We ran PET-MAD, on structures that it relaxed and DFT didn't on Heusler Rh2MnSn (110) (Fm-3m) (remark: on (110), next to Mn and Rh) and found that its MLIP energy of adjacent coadsorbed H2 fragments (MLIP-relaxed structures) is -1.45 eV.